| crystal | system | functional | remark | quadrupole coupling C_Q of ⁶⁷Zn [MHz] | field-gradient asymmetry η |
|---|---|---|---|---|---|
| low-density amorphous structure of InGaZnO4 at 5.24 grams per cubic centimetre | Zn atom (neighbours O at 1.93, 1.95 and 2.03 Å; H at 1.85 Å; nearest metal In at 2.96 Å; 1.85 Å from the defect) at an O vacancy holding one H (charge +1; as H on metal; the missing O was bonded to 1 In and 2 Zn; nearest metals In at 1.9 Å, Zn at 2.2 Å, Zn at 2.3 Å, Zn at 3.3 Å and In at 4.1 Å) | HSE06 on r2SCAN geometries | such values missed their lab check; a learned potential made the glass; includes a lasting rearrangement of the glass | 31.4 | 0.50 |